TaRe2S3Se3 in Cm / rev-vdW-DF2 / average DOS within approximately ±0.2 eV of the Fermi level: 0.420 states/eV per atom
U3Si2Ge2 in I4/mmm / r²SCAN / average DOS within approximately ±0.2 eV of the Fermi level: 1.204 states/eV per atom
Ca4Cu3Zn in Pmm2 / OFR2 / average DOS within approximately ±0.2 eV of the Fermi level: 0.627 states/eV per atom
Co2PdGeSi2 in P4/mmm / PBEsol+SOC / average DOS within approximately ±0.2 eV of the Fermi level: 0.673 states/eV per atom / maximum atom-resolved spin moment: 0.470 Bohr magnetons / maximum magnitude of the site-projected orbital moment: 0.022 Bohr magnetons
TiTaNiSi5 in P4/mmm / HSE12 / average DOS within approximately ±0.2 eV of the Fermi level: 0.305 states/eV per atom
FeV2S6 in C2/m, [010] axis strained uniaxially by +1% / optB88-vdW / average DOS within approximately ±0.2 eV of the Fermi level: 0.417 states/eV per atom
Ir2NiCu2Al5 in Cm / GGA-PBEsol / average DOS within approximately ±0.2 eV of the Fermi level: 0.399 states/eV per atom
CoPtNi2Si4 in Pm, +2% strain along [100], no Poisson relaxation / MS2 / average DOS within approximately ±0.2 eV of the Fermi level: 0.265 states/eV per atom
MnSe in P63/mmc / PBEsol+SOC (remark: not the ground state) / average DOS within approximately ±0.2 eV of the Fermi level: 0.787 states/eV per atom / maximum atom-resolved spin moment: 3.585 Bohr magnetons / maximum magnitude of the site-projected orbital moment: 0.022 Bohr magnetons / average Fermi velocity: 3.239 10⁵ m/s
YIrIn in C2/m / GGA-PBEsol / average DOS within approximately ±0.2 eV of the Fermi level: 0.474 states/eV per atom / arithmetic mean of the Voigt and Reuss shear moduli: 31.53 GPa / modulus of elasticity (Hill average): 84.53 GPa / Poisson's ratio (Hill): 0.340 / v_L (polycrystal): 3.580 km s⁻¹ / polycrystalline transverse sound velocity: 1.761 km s⁻¹
HfNiCuAl in P-3m1 / r²SCAN / average DOS within approximately ±0.2 eV of the Fermi level: 0.423 states/eV per atom
HfPt2Se3Te3 in P3m1 / LDA / average DOS within approximately ±0.2 eV of the Fermi level: 0.282 states/eV per atom